## zinc blende GaAs (No. 216), biaxially strained by +1.5% in the (001) plane
PBE results
E(ε) − E(0): 3.462 meV/atom
avg. in-plane stress (+ = tension): 1.412 GPa

## tetragonal Mg₅Zn₂O₇ (magnesium zinc oxide) (No. 139), ε_[001] = +2.4%, uniaxial
SevenNet-l3i5 (machine-learned potential) results
E(ε) − E(0): 3.019 meV/atom
uniaxial normal stress (compression negative): 3.985 GPa

## D022 NbAl₃, ε_[001] = +3.6%, uniaxial
SevenNet-0 (machine-learned potential) results
E(ε) − E(0): 8.636 meV/atom
uniaxial normal stress (compression negative): 4.807 GPa

## Sn3Ge5C2 (Imm2), -1.5% biaxial strain in the (001) plane
MACE-MPA-0 (machine-learned potential) results
E(ε) − E(0): 1.854 meV/atom
avg. in-plane stress (+ = tension): -0.908 GPa

## 2H-MoTe2 (P63/mmc), +2% biaxial strain in the (0001) plane
rVV10 results
E(ε) − E(0): 8.501 meV/atom
avg. in-plane stress (+ = tension): 2.507 GPa

## rhombohedral ZnSiN₂ (No. 160), biaxially strained by +1.5% in the (10-10) plane
r²SCAN+rVV10 results
E(ε) − E(0): 5.402 meV/atom
avg. in-plane stress (+ = tension): 5.429 GPa

## monoclinic Cd₄SeSTe₂ (No. 6), biaxially strained by -2.4% in the (001) plane
r2SCAN results
E(ε) − E(0): 8.034 meV/atom
avg. in-plane stress (+ = tension): -1.590 GPa

## Ta2Nb3C5 (R-3m), +0.5% biaxial strain in the (0001) plane
PET-OMat-S (machine-learned potential) results
E(ε) − E(0): 0.862 meV/atom
avg. in-plane stress (+ = tension): 2.427 GPa

## monoclinic Ge₂Bi₂Te₅ (No. 8), ε_[100] = +0.75%, uniaxial
PET-MAD-S 1.6 (machine-learned potential) results
E(ε) − E(0): 0.256 meV/atom
uniaxial normal stress (compression negative): 0.329 GPa

## monoclinic Ti₇NiSi₈ (titanium nickel silicide) (No. 6), biaxially strained by -1.2% in the (001) plane
SevenNet-l3i5 (machine-learned potential) results
E(ε) − E(0): 3.508 meV/atom
avg. in-plane stress (+ = tension): -3.281 GPa

## Ni3Fe (C2/m), +1% biaxial strain in the (001) plane, other dimensions held
EAM (force field) results
E(ε) − E(0): 2.479 meV/atom
avg. in-plane stress (+ = tension): 3.485 GPa

## Pt3Al7 (Im-3m), -2% biaxial strain in the (110) plane
PET-MAD-S 1.6 (machine-learned potential) results
E(ε) − E(0): 8.182 meV/atom
avg. in-plane stress (+ = tension): -3.956 GPa